First-principles data

| formula | system | functional | remark | vertical charge transition level above the Al0.25Ga0.75N VBM (charge 0 → -1) [eV] | lattice relaxation energy following the vertical 0 → -1 transition [eV] | ΔQ (0/-1) [amu^½ Å] |
|---|---|---|---|---|---|---|
| interstitial H in the near-interface region of the Al2O3/Al0.25Ga0.75N(0001) system | a-Al2O3/Al0.25Ga0.75N(000-1) (N face) interface 2, 4.6 Å into the a-Al2O3, 1 O bonded at q = +1, 1 Al bonded at q = -1 | HSE06 hybrid DFT | one site in one model; a metastable level; this method missed its lab check; includes rebonding | 3.59 | 2.15 | 3.0 |